Simulation summary

crystal	system	method	remark	result
thermal ALD of Al₃Ti on Al-terminated Al₃Ti(110) using TiBr₄ and then Al(C₂H₅)₃	doses: 10 Pa for 2 s then 100 Pa for 10 s, with 5 s purges	a mean-field microkinetic model on r²SCAN+rVV10//rev-vdW-DF2 (worse than guessing on published processes)	this model missed its lab check; saturation is unsure, as dense layers rebuild the surface; no growth of Al3Ti, with solid TiC favoured; that may be false, as this functional puts deposition too far uphill	net Al growth per cycle (100 °C) 0.00 atoms/nm²; net Ti growth per cycle (100 °C) 0.00 atoms/nm²
thermal ALD of TiAl on Al-terminated γ-TiAl(110) from Ti(N(CH3)2)3Cp, then AlH(CH3)2	doses: 10 Pa for 2 s then 100 Pa for 10 s, with 5 s purges	a mean-field microkinetic model on optB88-vdW//rev-vdW-DF2 (worse than guessing on published processes)	this model missed its lab check; the model has no sink for the precursor's carbon, so any that stays limits growth; no growth of TiAl, with solid C favoured; that may be false, as this functional puts deposition too far uphill; the co-reactant alone keeps depositing its own metal; not yet steady	net Al growth per cycle (300 °C) 0.65 atoms/nm²; net Ti growth per cycle (300 °C) 0.00 atoms/nm²
thermal RuAl ALD with the precursor Ru₃(CO)₁₂ pulsed before the co-reactant AlH₃(N(CH₃)₃) on aluminum-terminated RuAl(100)	doses: 10 Pa for 2 s then 100 Pa for 10 s, with 5 s purges	a mean-field microkinetic model on rev-vdW-DF2 (worse than guessing on published processes)	this model missed its lab check; growth from the precursor alone may be false; the model has no sink for the precursor's carbon, so any that stays limits growth; some by-products' volatility is assumed; unlimited, CVD-like growth from an endless supply of gas, off the film's composition, with solid C favoured; the co-reactant alone keeps depositing its own metal	net Al growth per cycle (400 °C) 120000 atoms/nm²; net Ru growth per cycle (400 °C) 0.16 atoms/nm²
thermal ALD of IrAl on Al/Ir-terminated IrAl(110) from Ir(EtCp)(cod), then Al(CH3)3	doses: 10 Pa for 2 s then 100 Pa for 10 s, with 5 s purges, cod: 1,5-cyclooctadiene	a mean-field microkinetic model on r²SCAN+rVV10//rev-vdW-DF2 (worse than guessing on published processes)	this model missed its lab check; the model has no sink for the precursor's carbon, so any that stays limits growth; the cycles deposit an excess of the co-reactant's metal, with solid C favoured	net Al growth per cycle (400 °C) 1.4 atoms/nm²; net Ir growth per cycle (400 °C) 0.00 atoms/nm²
thermal ALD of CuAl2 on Al-terminated θ-CuAl2(001) from Cu(P(CH3)3)(acac), then AlCl3, then H2	doses: 10 Pa for 2 s then 100 Pa for 10 s then 100 Pa for 10 s, with 5 s purges, acac: acetylacetonate	a mean-field microkinetic model on rev-vdW-DF2 (worse than guessing on published processes)	this model missed its lab check; the precursor already loosens a ligand as it lands; the model has no sink for the precursor's carbon, so any that stays limits growth; saturation is unsure, as dense layers rebuild the surface; no growth of CuAl2, with solid Al2O3 favoured; that may be false, as this functional puts deposition too far uphill; not yet steady	net Al growth per cycle (100 °C) 0.00 atoms/nm²; net Cu growth per cycle (100 °C) 0.015 atoms/nm²; net Al growth per cycle (200 °C) -0.058 atoms/nm²; net Cu growth per cycle (200 °C) -0.036 atoms/nm²; net Al growth per cycle (300 °C) -0.032 atoms/nm²; net Cu growth per cycle (300 °C) -0.014 atoms/nm²